First-principles data

[r2SCAN+rVV10] OH-terminated α-cristobalite SiO2(101) with 4.9 single Si-OH groups per nm², band of the bend of NH bonded to Mo and N (mixed with the rock of NH2 bonded to N; the higher in wavenumber of 2 such; one mode per cell) at the reacting site after the step O-MoCl4* + N2H4 → O-MoCl3(NHNH2)* + HCl (earlier: MoCl5 binds at O-H and loses Cl as HCl), A_cell = 1.6 nm² (remark: not checked against measurements; the product may have lower forms): IR intensity per cell from the dynamic dipole normal to the surface = 0.0 km/mol
[ωB97M-V/SMD//B3LYP-D4] the aqueous oxidation of the Si-Ge bond of SiH(OH)2-GeH3 (a cluster model of SiGe) by H2O2 with HF, 3 further explicit waters, etchant at 1 mol/L, its parts already together, multistep oxidation (remark: this method missed its lab check; ωB97M-V's barriers for Ge and SiGe are far above those from measured etch rates): electronic part (gas phase) of the Gibbs activation barrier at 25 °C = 12.9 kJ mol⁻¹, continuum solvation contribution to ΔG‡ at 25 °C = 29.4 kJ mol⁻¹, ΔZPE term of the free-energy barrier ΔG‡ at 25 °C = -3.1 kJ mol⁻¹, ΔH_therm contribution to ΔG‡(25 °C) = 2.3 kJ mol⁻¹, −TΔS‡ at 25 °C = 43.8 kJ mol⁻¹
[r2SCAN meta-GGA] wurtzite ZnO with Ca on 25% of the cation sites, (0001) film at -2% biaxial strain, one quasi-random Zn36Ca12O48 cell, single domain (remark: the same calculation in r2SCAN+rVV10 missed its lab check): effective thin-film piezoelectric coefficient d33,f (substrate-clamped, along the surface normal) = 8.06 pm/V
[binary-encounter-Bethe (BEB) theory on G0W0 levels//ωB97X-D3(BJ)] gaseous BMe2(AsH3), name: (arsine)dimethylboron (remark: not checked against measurements): σ_ion (total, electron impact, 8 eV) = 0.624 Å², σ_ion (total, electron impact, 10 eV) = 1.14 Å², σ_ion (total, electron impact, 12 eV) = 1.76 Å², σ_ion (total, electron impact, 15 eV) = 3.45 Å², σ_ion (total, electron impact, 20 eV) = 7.09 Å², σ_ion (total, electron impact, 30 eV) = 11.8 Å²
[LAK ΔSCF on r2SCAN geometries] monoclinic HfO2(010) sandwiched between TiN(001) electrodes, O atom (bonded to 1 Si at 1.68 Å and 2 Hf at 2.15 to 2.31 Å; bonded to the added Si; 2.1 Å into the monoclinic HfO2(010) from the electrode's outer plane) at Si on Ti's site (0.5 Å outside the electrode's outer plane) in a stack (remark: atoms' shifts narrowly missed their lab check; one small model of the interface; the stack has a lower, rebuilt form): change in the same atom's O 1s binding energy on introducing the defect = 1.11 eV
[PBE0-D3(BJ)/SMD//B3LYP-D4] H3O⁺-assisted hydrolysis of Si(OH)2F–OSi(OH)3 (a cluster mimicking SiO2) at the Si–O bond in water, 4 additional explicit water molecules, 1 M etchant, associative mechanism (remark: this method missed its lab check; probably too high, as the hydronium must stay beside the bond): relative Gibbs energy of the pre-reactive complex (25 °C, separated reactants as zero) = 6.4 kJ mol⁻¹, activation free energy from the separated reactants to the first transition state (Si–O bond formation) at 25 °C = 45.8 kJ mol⁻¹, free energy of intermediate 2 (an adduct) with respect to the isolated reactants at 25 °C = 53.0 kJ mol⁻¹, ΔG(TS3, H transfer) vs. separated reactants at 25 °C = 62.9 kJ mol⁻¹, Int3 adduct free energy vs. free reactants (25 °C) = 62.9 kJ mol⁻¹, ΔG(TS4) vs. separated reactants (Si–O cleavage, 25 °C) = 63.7 kJ mol⁻¹
[HSE06 ΔSCF on r2SCAN+rVV10 geometries] hydroxylated monoclinic HfO2(-111) surface (2.3 terminal OH/nm², 2.3 bridging OH/nm²), Hf atom (bonded to 10 C and 2 Cl, and to O of the surface) of intact adsorbed HfCp2Cl2, 0.76 nm⁻² coverage (remark: not checked against measurements; less sure for a transition metal in a compound): core-level Hf 4f7/2 binding-energy shift (relative to Hf bonded to 2 Cl and 10 C in gaseous HfCp2Cl2) = -0.52 eV
[r2SCAN meta-GGA] Co_i in Si-rich a-SiN:H with 13 at.% H, defect charge 0, energetically preferred site of each cell, arithmetic mean over cells (remark: the glass is a bond-switching model): net spin magnetization = 2 Bohr magnetons
[r2SCAN+rVV10//rev-vdW-DF2] reaction SiHC(CH3)(NCH3)2* → Me-amd* + SiH* on Co(0001), Me-amd: N,N'-dimethylacetamidinate (remark: the same calculation in rev-vdW-DF2 missed its lab check; its magnetic state may differ from rev-vdW-DF2's; the saddle has no imaginary mode on a rigid slab): activation energy from the adsorbed reactant = 0.10 eV
[HSE06 hybrid DFT] gallium phosphide, Zr substitutional on Ga (ZrGa), charge -1, spin 1, about Td symmetry, nucleus: Ga with 4 P at 2.35 to 2.36 Å, 7.72 Å from the atom with the most spin, mean of 12 alike: net spin within the atom's Voronoi cell = 0.003 electrons
[r2SCAN meta-GGA] H-covered Si(111) (one H on each first-layer Si) after incorporating 1.7 HF units per nm² of surface, recoil ejection of Si(SiH)F2 from the surface, Si(SiH)F2 recoiling as a unit along the outward normal, bound to the surface by 3 Si–Si bonds, its Si initially 2.98 Å below the uppermost atom, 1.15 nm² supercell at 0 K (remark: Bader's method divides the host's own bonds unreliably): Bader partial charge on the recoil silicon atom before it is kicked = 0.13 e, mean Bader charge on the bonded Si neighbors before the kick = -0.05 e
[RPBE on rescaled r2SCAN geometries (VASP)] silver in Fm-3m, cubic, interstitial C at the coherent twin boundary on (111) (remark: not checked against measurements): segregation energy at the lowest-energy site in the fault (negative = bound) = -0.070 eV
[r2SCAN on r2SCAN+rVV10 geometries] a-Al2O3 (7.2 OH/nm²), C atom (bonded to 3 H and N; one of 4 alike) of intact adsorbed Hf(NEtMe)4, 0.45 nm⁻² coverage (remark: one small patch, and a learned potential made the glass; the surface is metastable, as it has a lower form; at best metastable, as a reacted form is lower): ground-state Bader charge of C = 0.32 e, Bader charge of C with the core hole (hole charge included) = -0.78 e, core-hole-induced increase in the adsorbate's Bader electron count (overestimates CT) = 0.08, spread of the C 1s initial-state shifts across like atoms (highest minus lowest) = 0.54 eV
[r2SCAN with a full core hole] amorphous gallium zinc oxide with an atomic Ga:Zn ratio of 1:1, O atom (of a hydroxyl; neighbours Zn at 1.91 Å (which has 4 O), Zn at 1.99 Å (4 O), Ga at 2.35 Å (5 O); H at 0.993 Å; 0.99 Å from the defect) at interstitial H (charge +1; as a hydroxyl; nearest metals Zn at 2.2 Å, Zn at 2.5 Å, Ga at 2.7 Å, Zn at 2.7 Å and Ga at 2.8 Å), spectral broadening 1 eV, measured ZnO peak used as the energy calibration standard (remark: such values missed their lab check; a learned potential made the glass; includes a lasting rearrangement of the glass): O K-edge absorption onset at a cross section of 0.25 Mb = 533.51 eV, center of mass of the O K-edge XAS spectrum between 528 and 548 eV = 539.62 eV, O K-edge absorption peak energy (single peak) = 540.3 eV
[TASK on r2SCAN+rVV10 geometries] Br-substituted 2H-MoSe2 (P63/mmc, 1% of Se replaced, N_Br = 3.2×10²⁰ cm⁻³), layered bulk, neutral dopants in a periodic supercell, undoped r2SCAN+rVV10 lattice parameters, without SOC (remark: not checked against measurements; its carriers are neither clearly free nor bound; the conduction band edge is ill-defined): lowest majority-spin CBM sublevel shift (doped minus undoped) = -0.132 eV, spectral weight of the lowest CBM-derived majority-spin level = 36 %, doping-induced shift of the second-lowest sublevel of the split conduction band edge (majority spin) = -0.001 eV, second-lowest split CB-edge level spectral weight, majority spin = 48 %, majority-spin ΔE_CB of the third-lowest split conduction band edge level on doping = 0.078 eV, spectral weight of the third-lowest component of the split conduction band edge, spin majority = 8 %
[detailed balance with unit sticking on optB88-vdW//rev-vdW-DF2] Ni(dmap)2 adsorbed on Al-terminated NiAl(100), dmap: 1-dimethylamino-2-propoxide (remark: the same calculation in rev-vdW-DF2 missed its lab check on binding energies; a bond is so stretched that an adsorbate may be little more than its pieces): log10 of the desorption rate constant in s⁻¹ at 200 °C = -44.3, log10 of the desorption rate constant in s⁻¹ at 300 °C = -33.4, log10 of the desorption rate constant in s⁻¹ at 400 °C = -25.7
[rev-vdW-DF2 on r2SCAN+rVV10 geometries] one C atom on free-standing graphene with a Stone-Wales defect (remark: barely checked against measurements; bonds of the sheet break open; new bonds form within the sheet): change in adsorption energy from the pristine sheet to the deepest site, negative if more strongly bound = -4.91 eV
[HISS] tetragonal SrTiO3 in I4/mcm, Os on Ti's site, net spin 2 μB at charge +2 and 3 μB at charge +1 (remark: depends on the cell's size; may include a distortion of the host itself): ΔQ in the one-dimensional configuration coordinate diagram (+2/+1) = 1.48 amu^½ Å, maximum ionic displacement between the +2 and +1 charge states = 0.08 Å
[ωB97M-V/SMD//B3LYP-D4] B-O bond cleavage in B(OH)2-OSi(OH)3 (a borosilicate glass cluster model) by F⁻ in aqueous solution, 6 additional explicit water molecules, 1 M etchant, associative mechanism (remark: this method missed its lab check): relative Gibbs energy of the pre-reactive complex (25 °C, separated reactants as zero) = 1.6 kJ mol⁻¹, activation free energy from the separated reactants to the first transition state (B–F bond formation) at 25 °C = 24.7 kJ mol⁻¹, Gibbs energy of the addition intermediate at 25 °C measured from the isolated reactants = -9.8 kJ mol⁻¹, ΔG‡(TS2) with respect to the separated reactants for B–O bond scission at 25 °C = 46.6 kJ mol⁻¹, ΔG(separated reactants → product complex) at 25 °C = -2.9 kJ mol⁻¹
[r2SCAN meta-GGA] ferroelectric lithium niobate, Au substitutional on Nb (AuNb) (remark: this charge state isn't settled): shortest Au–O separation, defect charge +4 = 1.96 Å, off-centre displacement of the Au atom at charge +4 = 0.46 Å, shortest Au–O separation, defect charge +3 = 1.98 Å, off-centre displacement of the Au atom at charge +3 = 0.21 Å, shortest Au–O separation, defect charge +2 = 1.97 Å, off-centre displacement of the Au atom at charge +2 = 0.19 Å
[r2SCAN meta-GGA] near-interface Ge dangling bond with two Si and one Ge back-bonds at SiO2 on strain-relaxed Si0.5Ge0.5(001), 0.5 Å into the Si0.5Ge0.5 from interface 2, total charge +1, reaction: Ge-H → bare Ge + H in a nearby bond (remark: one path at one site in one model; the same calculation in HSE06 missed its lab check): saddle-point energy vs. neutral passivated site plus a hole at E_V of Si0.5Ge0.5 = 2.60 eV
[B2GP-PLYP-D3(BJ)//ωB97X-D3(BJ)] gaseous Fe(CO)3(OH2), name: aquatricarbonyliron (remark: not checked against measurements; spin-contaminated; this method's vertical and adiabatic electronic energies are in an impossible order, so at least one is poor): E(neutral) − E(anion) with both at the neutral equilibrium geometry = 0.34 eV
[r2SCAN+rVV10] polar Pca2₁ Hf0.5Zr0.5O2 containing Mg on 6.25% of cation sites together with compensating O-site vacancies on 3.12% of O sites, coherent with the (001) plane of the polar phase at +2% biaxial strain, in its own most stable orientation, one SQS supercell (Hf15Zr15Mg2O62): effective coordination number of magnesium = 4.9, average bond length of Mg = 2.079 Å, effective coordination number of hafnium = 6.5, average bond length of Hf = 2.131 Å, effective coordination number of zirconium = 6.5, average bond length of Zr = 2.149 Å
[optB88-vdW//rev-vdW-DF2] reaction NiCp(NO)* → Ni(NO)* + (Cp)* on Ni-terminated δ-Ni2Si(100) (axes b < a < c) precovered with 22.9 Ni per nm², lateral cell area: 1.05 nm² (remark: the same calculation in rev-vdW-DF2 missed its lab check on clean surfaces' barriers; the saddle has no imaginary mode on a rigid slab): activation energy from the adsorbed reactant = 0.14 eV, energy of the activated complex relative to the reactant in the gas phase = -3.59 eV
[LAK on r2SCAN geometries] amorphous mixed oxide of indium, gallium and zinc in the atomic proportions 1:3:6, Zn atom (bonded to 4 O; 3.57 Å from the defect) at interstitial H (charge -1; as H on metal; nearest metals Zn at 1.6 Å, Zn at 1.9 Å, Zn at 2.7 Å, Ga at 2.9 Å and Zn at 3.3 Å) (remark: such values missed their lab check; a learned potential made the glass; usually not the lowest form at this charge; includes a lasting rearrangement of the glass): C_Q (e²qQ/h) of ⁶⁷Zn = 34.8 MHz
[PBEsol on HSE06 geometries] ordered Hf0.5Zr0.5O2 in Pc, monoclinic, Y–vacancy defect pair (YZr–VO), polar orthorhombic phase, Hf and Zr in alternate (001) planes, charge +2, spin 1/2, on the O site with 1 Hf and 2 Zr at a mean 2.11 Å, about C1 symmetry, nucleus: Zr with 7 O at 2.02 to 2.27 Å, 3.07 Å from the atom with the most spin (remark: the isotropic part is numerically unsure by about 3 MHz; the isotropic part lacks core polarization): isotropic hyperfine parameter a for zirconium-91 = 2.71 MHz
[rev-vdW-DF2] elementary step SiH3CH3(ads) → SiH2CH3(ads) + H(ads) on CsCl-structured RuSi(110) terminated by both Ru and Si, at a trimethylenemethane precoverage of 2.1 nm⁻², 0.97 nm² cell, tmm: trimethylenemethane (remark: this method missed its lab check on clean surfaces' barriers): transition-state energy relative to the separately adsorbed products = 0.59 eV, energy of the activated complex relative to the reactant in the gas phase = -1.09 eV, transition-state destabilisation relative to the clean surface, both energies referenced to the gas (positive = less stable) = 0.20 eV
[r2SCAN meta-GGA] niobium disilicide in P6222, hexagonal, dissolved Sn, chemical-potential range limited by precipitation of the pure elements or by vacancies forming spontaneously, without other compounds as competing phases (remark: not checked against measurements): activation energy for interstitial diffusion at equilibrium under Nb-rich conditions, referenced to the most stable site = 6.03 eV, activation energy for interstitial diffusion at equilibrium under Si-rich conditions, referenced to the most stable site = 5.23 eV
[rev-vdW-DF2] CCHCHCHCHC adsorbed on Si/Ti-terminated C54-TiSi2(131) (axes a < b < c): Bader net charge Q_ads = -3.07 e, work function change upon adsorption at one adsorbate per 1.11 nm² = -0.04 eV, highest adsorbate normal-mode frequency (harmonic approximation) = 3065 cm^-1
[RPBE//r2SCAN+rVV10] Cl-adsorbed β-Si3N4(0001) (rearranged, initially bare, 4.0 atoms/nm²), reaction Cl(g) → Cl(surface), A = 1.50 nm² per surface cell (remark: not checked against measurements; a rebuilt layer, which a real surface needn't reach; its edge-sharing tetrahedra may be unusually reactive): coverage-averaged reaction energy, 0 → this coverage = -3.22 eV
[r2SCAN meta-GGA] amorphous mixed oxide of indium, gallium and zinc in the atomic proportions 1:3:2, O atom (bonded to 2 Ga and 1 Zn; to 1 In, 2 Ga and 1 Zn without the defect; 3.48 Å from the defect) at an O vacancy (charge 0; the missing O was bonded to 2 In, 1 Ga and 1 Zn; nearest metals In at 1.8 Å, Zn at 1.9 Å, In at 2.3 Å, Zn at 3.2 Å and Ga at 3.2 Å) (remark: not checked against measurements; a learned potential made the glass; includes a lasting rearrangement of the glass; with the core hole its sign may differ): ΔE_B(O 1s, initial state) with respect to the pristine-film O average = -0.03 eV, defect-induced initial-state shift in the O 1s binding energy of the same atom = 0.00 eV
[binary-encounter-Bethe (BEB) theory on Hartree-Fock orbitals with an ωB97M-V threshold] gaseous Cr(CO)5(NCMe), name: (acetonitrile)pentacarbonylchromium (remark: not checked against measurements; its ionization threshold is unsure): σ_ion (total, electron impact, 8 eV) = 0.244 Å², σ_ion (total, electron impact, 10 eV) = 0.961 Å², σ_ion (total, electron impact, 12 eV) = 1.64 Å², σ_ion (total, electron impact, 15 eV) = 2.56 Å², σ_ion (total, electron impact, 20 eV) = 5.72 Å², σ_ion (total, electron impact, 30 eV) = 12.8 Å²